Formula, Case, Theory, Remark, Result
hydroxylated rutile-phase SnO2(110) with 4.7 on-top OH and 4.7 bridging OH per square nanometre, "Al atom (in C2H6Al; bonded to 2 C, and to 2 O of the surface) of the adsorbed product of the step O-H* + AlMe3 → O-AlMe2* + CH4, at a coverage of 0.78/nm²", HSE06 ΔSCF on r2SCAN+rVV10 geometries, not checked against measurements; the product may have lower forms, core-level Al 2p3/2 binding-energy shift (relative to Al bonded to 3 C in gaseous AlMe3) -1.11 eV
pristine Cu(110), "Al atom (in C2H6Al; bonded to 2 C, and to 5 Cu of the surface) of the adsorbed product of the step AlMe3 → AlMe2* + Me*, at a coverage of 0.93/nm²", r2SCAN ΔSCF on r2SCAN+rVV10 geometries, not checked against measurements; the product may have lower forms, "core-level Al 2p3/2 binding-energy shift (relative to Al bonded to 3 C in gaseous AlMe3, after adding the adsorbate-free surface's work function) -2.26 eV; initial-state part of the Al 2p3/2 shift (relative to Al bonded to 3 C in gaseous AlMe3, after adding the adsorbate-free surface's work function) 1.10 eV; final-state (screening) part of the Al 2p3/2 shift (relative to Al bonded to 3 C in gaseous AlMe3, after adding the adsorbate-free surface's work function) -3.36 eV"
α-quartz SiO2(10-10) with 7.6 vicinal silanols per nm², "Al atom (bonded to 3 C, and to O of the surface) of intact adsorbed AlMe3, at a coverage of 0.76/nm²", HSE06 ΔSCF on r2SCAN+rVV10 geometries, not checked against measurements, core-level Al 2p3/2 binding-energy shift (relative to Al bonded to 3 C in gaseous AlMe3) -1.37 eV
buckled-dimer Si0.5Ge0.5(100)p(2×2) surface without adsorbates, "Al atom (bonded to 2 C and Cl, and to Ge of the surface) of intact adsorbed AlMe2Cl, at a coverage of 0.82/nm²", HSE06 ΔSCF on r2SCAN+rVV10 geometries, "not checked against measurements; one random arrangement of the alloy; at best metastable, as a reacted form is lower", core-level Al 2p3/2 binding-energy shift (relative to Al bonded to 2 C and Cl in gaseous AlMe2Cl) -2.55 eV
pristine (1-102) facet of α-phase Al2O3, "surface Al atom (bonded to 5 O, and to Cl of the adsorbate; level with the adsorbate-free surface's top heavy atom) beside reacted SiMe3Cl (split into C3H9Si (on O) and Cl (on Al)), at a coverage of 0.82/nm²", HSE06 ΔSCF on r2SCAN+rVV10 geometries, "its lab check passed, but had no case like this; other products may be lower", core-level Al 2p3/2 binding-energy shift (relative to the substrate's own line) -0.02 eV
hydroxylated m-HfO2(-111) with terminal and bridging OH coverages of 2.3 and 2.3 nm⁻², "Al atom (bonded to H and 2 C, and to 2 O of the surface) of intact adsorbed AlHMe2, at a coverage of 0.76/nm²", r2SCAN ΔSCF on r2SCAN+rVV10 geometries, not checked against measurements; a bond of the surface opens, core-level Al 2p3/2 binding-energy shift (relative to Al bonded to H and 2 C in gaseous AlHMe2) -1.65 eV; initial-state part of the Al 2p3/2 shift (relative to Al bonded to H and 2 C in gaseous AlHMe2) -0.02 eV; final-state (screening) part of the Al 2p3/2 shift (relative to Al bonded to H and 2 C in gaseous AlHMe2) -1.63 eV
bare (10-10) face of AlN, "surface Al atom (bonded to 4 N, and to Ga of the adsorbate; 1.0 Å below the adsorbate-free surface's top heavy atom) beside reacted GaEt3 (split into C4H10Ga (on Al and N) and C2H5 (on Al)), at a coverage of 1.08/nm²", r2SCAN ΔSCF on r2SCAN+rVV10 geometries, "its lab check passed, but had no case like this; other products may be lower", core-level Al 2p3/2 binding-energy shift (relative to the substrate's own line) 0.23 eV; initial-state part of the Al 2p3/2 shift (relative to the substrate's own line) 0.19 eV; final-state (screening) part of the Al 2p3/2 shift (relative to the substrate's own line) 0.04 eV
"zinc-blende ZnS(110), with one H2S for each top Zn, a third of them split into SH and H", "Al atom (in C2H6Al; bonded to 2 C, and to 2 S of the surface) of the adsorbed product of the step S-H* + AlMe3 → S-AlMe2* + CH4, coverage 0.82 per nm²", HSE06 ΔSCF on r2SCAN+rVV10 geometries, "not checked against measurements; the surface is metastable, as it has a lower form; the product may have lower forms", core-level Al 2p3/2 binding-energy shift (relative to Al bonded to 3 C in gaseous AlMe3) -1.42 eV
bare Mo(110), "Al atom (bonded to 3 N, and to 3 Mo of the surface) of intact adsorbed Al(NMe2)3, coverage 0.89 per nm²", RPBE ΔSCF on r2SCAN+rVV10 geometries, not checked against measurements, "core-level Al 2p3/2 binding-energy shift (relative to Al bonded to 3 N in gaseous Al(NMe2)3, after adding the adsorbate-free surface's work function) -0.73 eV"
Br-terminated Si(100)-(2×1) (one Br per dimer atom), "Al atom (in CH3AlCl; bonded to C and Cl, and to Br of the surface) of reacted AlMe2Cl (split into CH3AlBrCl (with Br from the slab, with no bond to the surface) and CH3 (on Si)), at a coverage of 0.85/nm²", HSE06 ΔSCF on r2SCAN+rVV10 geometries, not checked against measurements; other products may be lower, core-level Al 2p3/2 binding-energy shift (relative to Al bonded to 2 C and Cl in gaseous AlMe2Cl) -0.86 eV
(0001)-oriented hexagonal La2O3 with a hydroxylated surface carrying 10.0 OH sites per nm², "Al atom (in C3H7AlO; bonded to O, and to 3 O of the surface) of the adsorbed product of the step O-H* + O-AlMe(OiPr)* → (O)2Al(OiPr)* + CH4 (earlier: AlMe2(OiPr) monomer binds at O-H and loses Me as CH4), at a coverage of 0.83/nm²", r2SCAN ΔSCF on r2SCAN+rVV10 geometries, "not checked against measurements; one of several forms of this termination; the surface is metastable, as it has a lower form; the product may have lower forms; a little less sure, as it converged slowly", core-level Al 2p3/2 binding-energy shift (relative to Al bonded to O and 2 C in gaseous AlMe2(OiPr)) -2.83 eV; final-state (screening) part of the Al 2p3/2 shift (relative to Al bonded to O and 2 C in gaseous AlMe2(OiPr)) -1.15 eV
pristine W(110), "Al atom (bonded to 3 C, and to 3 W of the surface) of intact adsorbed AlMe3, at a coverage of 0.88/nm²", RPBE ΔSCF on r2SCAN+rVV10 geometries, "not checked against measurements; at best metastable, as a reacted form is lower", "core-level Al 2p3/2 binding-energy shift (relative to Al bonded to 3 C in gaseous AlMe3, after adding the adsorbate-free surface's work function) -2.38 eV"